First-principles data

1. gaseous Co(CO)2(NO)(py)⁺, doublet, cation of: dicarbonyl(nitrosyl)(pyridine)cobalt: ωB97X-D3(BJ) largest angle subtended at Co by C and N 109 deg, angle N-Co-N 134 deg